ωB97M-V/SMD//B3LYP-D4 predicts that the aqueous cleavage of the Zr-O bond of Zr(OH)3-OZr(OH)3 (a cluster model of ZrO2) by HF2⁻ (1 further explicit water, etchant at 1 mol/L, a path on which the metal first binds the new group) (remark: this method missed its lab check; includes the metal's uptake of water; the metal may hold too few waters; with so few waters the separated reactants lie too high, so the etchant seems too reactive; forms with a further bridge, which can be much lower, were left out) has a ΔG(separated reactants → reactant complex) at 25 °C of -2.2 kJ mol⁻¹, a Gibbs free energy change at 25 °C from the separated reactants to transition state 1 (Zr-F bond-forming step) of 11.5 kJ mol⁻¹, a relative Gibbs energy of intermediate 1 (bond intact, new group other than H2O on the metal center, 25 °C, separated reactants = 0) of -65.7 kJ mol⁻¹, a Gibbs free energy change ΔG on going from the separated reactants to the second TS (Zr–F bond formation) at 25 °C of -43.0 kJ mol⁻¹, a ΔG of the second intermediate vs. separated reactants (bond intact, new ligand other than H2O on the metal, 25 °C) of -123.2 kJ mol⁻¹ and a ΔG(separated reactants → H-transfer TS3) at 25 °C of -63.5 kJ mol⁻¹.